crystal & system & theory & remark & result \\
\hline
bare Cu$_{2}$O (111) substrate & surface Cu atom (bonded to O, and to Cl of the adsorbate; 0.6 Å below the adsorbate-free surface's top heavy atom) beside reacted SiHCl3 (split into Cl2HSi (on Cu and O) and Cl (on Cu)), coverage 0.81 per nm² & r2SCAN ΔSCF on r2SCAN+rVV10 geometries & its lab check passed, but had no case like this; another termination may be more stable; the surface is metastable, as it has a lower form; includes a rearrangement of the slab; other products may be lower; less sure for a transition metal in a compound & copper 2p3/2 core-electron binding energy shift (ΔCEBE) from the same level in the substrate 0.35 eV; initial-state Cu 2p3/2 chemical shift referenced to the substrate signal -0.36 eV; final-state (screening) contribution to the Cu 2p3/2 binding energy shift from the substrate line 0.71 eV \\
(2×1)-reconstructed Si(100) surface with each dimer atom capped by one H & Cu atom (in C5H12CuNO; bonded to O and N, and to 2 Si of the surface) of the adsorbed product of the step Si-H* + Cu(dmap)2 → Si-Cu(dmap)* + Hdmap (dmap = 1-dimethylamino-2-propoxo), coverage 0.85 per nm² & r2SCAN ΔSCF on r2SCAN+rVV10 geometries & not checked against measurements; the product may have lower forms; less sure for a transition metal in a compound & core-level Cu 2p3/2 binding-energy shift (relative to Cu bonded to 2 O and 2 C in gaseous Cu(hfac)(vtms)) -2.10 eV; initial-state part of the Cu 2p3/2 shift (relative to Cu bonded to 2 O and 2 C in gaseous Cu(hfac)(vtms)) 0.29 eV; final-state (screening) part of the Cu 2p3/2 shift (relative to Cu bonded to 2 O and 2 C in gaseous Cu(hfac)(vtms)) -2.39 eV \\